DFT results

Crystal; Symmetry; Case; Theory; Remark; Result
ZrPd5Ga; P4/mmm, No. 123; -; DFT-r2SCAN; -; electronic density of states near the Fermi level (within about 0.2 eV) 0.164 states/eV per atom
Ga2As2Se3Te3; P2/m, No. 10; ε_[010] = +1%, uniaxial; MS0; -; electronic density of states near the Fermi level (within about 0.2 eV) 0.330 states/eV per atom
RhCu4Al5; C2/m, No. 12; +4.5% biaxial strain in (010), no Poisson relaxation; DFT-PBEsol; -; "electronic density of states near the Fermi level (within about 0.2 eV) 0.306 states/eV per atom; strain-induced change in total energy 49.75 meV/atom; average of the two in-plane principal stresses (tension taken as positive) 11.30 GPa"
Mn5Co; Pmmm, No. 47; -; DFT-PBEsol; -; electronic density of states near the Fermi level (within about 0.2 eV) 1.023 states/eV per atom
CN; P63mc, No. 186; -; DFT-HSE06; -; "electronic density of states near the Fermi level (within about 0.2 eV) 0.334 states/eV per atom; avg. Fermi velocity vF 6.713 10⁵ m/s"
MnFeCo3Ni3; Amm2; -; rMS-RPBEl; -; "electronic density of states near the Fermi level (within about 0.2 eV) 0.782 states/eV per atom; spin polarisation of the electronic states near the Fermi level -37.26 %; largest on-site spin moment 3.198 μB"
Mn2Hf2CSi2; I4/mmm; -; PBEsol+SOC; -; "electronic density of states near the Fermi level (within about 0.2 eV) 0.618 states/eV per atom; largest on-site spin moment 0.806 μB; magnitude of the largest atomic orbital magnetic moment 0.013 μB"
WTlCl6; F-43m, No. 216; -; vdW-DF3-opt1; -; electronic density of states near the Fermi level (within about 0.2 eV) 0.937 states/eV per atom
ZnHgSSe; P2/m, No. 10; -; DFT-HSE06; -; electronic density of states near the Fermi level (within about 0.2 eV) 0.191 states/eV per atom
Y3Zn2Ga; P-3m1, No. 164; +2.4% biaxial strain in (0001), no Poisson relaxation; HSEsol; -; "electronic density of states near the Fermi level (within about 0.2 eV) 0.614 states/eV per atom; strain-induced change in total energy 13.84 meV/atom; average of the two in-plane principal stresses (tension taken as positive) 3.838 GPa"
AuZn; P21/m; -; DFT-HSE06; -; electronic density of states near the Fermi level (within about 0.2 eV) 0.210 states/eV per atom
Ag3Cu2NiSn2; R3m, No. 160; at a pressure of 4 GPa; DFT-PBEsol; -; electronic density of states near the Fermi level (within about 0.2 eV) 0.318 states/eV per atom
Sn2SiGe5C2; Cm, No. 8; under biaxial strain of -1% in the (001) plane; DFT-r2SCAN; -; "electronic density of states near the Fermi level (within about 0.2 eV) 0.089 states/eV per atom; strain-induced change in total energy 2.178 meV/atom; average of the two in-plane principal stresses (tension taken as positive) -1.599 GPa"
L12 TiCo3; Pm-3m; -; DFT-PBEsol; doubtful; "electronic density of states near the Fermi level (within about 0.2 eV) 1.385 states/eV per atom; spin polarisation of the electronic states near the Fermi level -35.98 %"
UFe3B2; P6/mmm, No. 191; under biaxial strain of +3% in the (0001) plane; DFT-r2SCAN; -; "electronic density of states near the Fermi level (within about 0.2 eV) 0.590 states/eV per atom; strain-induced change in total energy 32.11 meV/atom; average of the two in-plane principal stresses (tension taken as positive) 15.39 GPa"
Rh4NiAl5; P4/mmm, No. 123; -; r2SCAN+rVV10; -; electronic density of states near the Fermi level (within about 0.2 eV) 0.342 states/eV per atom
Ti3GeO; Pm-3m, No. 221; -; DFT-r2SCAN; -; "electronic density of states near the Fermi level (within about 0.2 eV) 0.706 states/eV per atom; spin polarisation of the electronic states near the Fermi level -18.93 %; isotropic shear modulus μ (Hill approximation) 72.94 GPa; Hill Young's modulus EH 189.3 GPa; second-order elastic constant C11 286.6 GPa; second-order elastic constant C12 90.26 GPa"
Ta2MnOs; P4/mmm; -; DFT-PBEsol; -; "electronic density of states near the Fermi level (within about 0.2 eV) 0.759 states/eV per atom; avg. Fermi velocity vF 3.186 10⁵ m/s; spin polarisation of the electronic states near the Fermi level 43.23 %; largest on-site spin moment 0.323 μB"
MgVN2; P63/mmc, No. 194; -; DFT-r2SCAN; -; "electronic density of states near the Fermi level (within about 0.2 eV) 0.179 states/eV per atom; spin polarisation of the electronic states near the Fermi level -70.36 %; largest on-site spin moment 0.926 μB"
Ta2MoSe4Te2; P3m1, No. 156; -; rVV10; -; electronic density of states near the Fermi level (within about 0.2 eV) 0.741 states/eV per atom
dichromium boride; I4/mcm, No. 140; at a pressure of 1.5 GPa; DFT-r2SCAN; -; electronic density of states near the Fermi level (within about 0.2 eV) 0.742 states/eV per atom
ZrTaNb6; Amm2, No. 38; -; AM05; -; electronic density of states near the Fermi level (within about 0.2 eV) 1.531 states/eV per atom
FePt2Ni; P2/m, No. 10; -; DFT-PBEsol; -; "electronic density of states near the Fermi level (within about 0.2 eV) 0.952 states/eV per atom; avg. Fermi velocity vF 3.388 10⁵ m/s; spin polarisation of the electronic states near the Fermi level -60.11 %; largest on-site spin moment 2.973 μB"
Ti2ZrRuN4; P-6m2, No. 187; at a pressure of 9 GPa; WC; -; electronic density of states near the Fermi level (within about 0.2 eV) 0.647 states/eV per atom